Simulation summary

[rev-vdW-DF2] monoclinic C₂F₄ (No. 14): density = 2.14 g/cc, decomposition energy (negative if stable) = 391 meV per atom
[r2SCAN] Cu2RhSiS4 (I-42m), (102) surface: E_surf = 0.44 J m⁻²